{"compound": "CeNiRh2B", "space_group": "P4mm, tetragonal", "method": "DFT-r2SCAN", "average volume per atom [Å^3/atom]": 14.2}
{"compound": "K5P3O10", "space_group": "C2/c", "method": "r²SCAN+rVV10", "average volume per atom [Å^3/atom]": 16.6}
{"compound": "TlDySe2", "space_group": "R-3m, rhombohedral", "method": "DFT-r2SCAN", "average volume per atom [Å^3/atom]": 29.0}
{"compound": "Sc7WB24O48", "space_group": "P1, triclinic", "method": "DFT-r2SCAN", "average volume per atom [Å^3/atom]": 11.3}
{"compound": "Zr5NiSb3", "space_group": "P63/mcm", "method": "DFT-r2SCAN", "average volume per atom [Å^3/atom]": 20.7}
{"compound": "Pb7Bi", "space_group": "Fm-3m", "method": "r²SCAN+rVV10", "average volume per atom [Å^3/atom]": 30.6}
{"compound": "ordered Hf0.75Zr0.25C", "space_group": "Pm-3m, cubic", "method": "DFT-r2SCAN", "average volume per atom [Å^3/atom]": 12.6}
{"compound": "SrMnZr7O16", "space_group": "P1, triclinic", "method": "r²SCAN0", "average volume per atom [Å^3/atom]": 12.3}
{"compound": "Mn3Co3Ga2", "space_group": "R3m", "method": "DFT-r2SCAN", "average volume per atom [Å^3/atom]": 12.1}
{"compound": "NiPtO2", "space_group": "R-3m", "method": "r²SCAN+U", "average volume per atom [Å^3/atom]": 10.8}
{"compound": "CaFe2O4-type BaDy2O4", "method": "DFT-r2SCAN", "average volume per atom [Å^3/atom]": 15.5}
{"compound": "Ag7NiSb8S8", "space_group": "P1", "method": "r²SCAN+rVV10", "average volume per atom [Å^3/atom]": 25.6}
{"compound": "Zr23NbN12", "space_group": "Pmm2, orthorhombic", "method": "DFT-r2SCAN", "average volume per atom [Å^3/atom]": 16.0}
{"compound": "hexagonal yttrium oxide sulfide", "method": "optB86b-vdW", "average volume per atom [Å^3/atom]": 16.3}
{"compound": "Ta2Ru3Pd3", "space_group": "Pmmm, orthorhombic", "method": "DFT-r2SCAN", "average volume per atom [Å^3/atom]": 14.8}
{"compound": "Sc6Pt5", "space_group": "I4/mmm", "method": "r²SCAN+rVV10", "average volume per atom [Å^3/atom]": 18.1}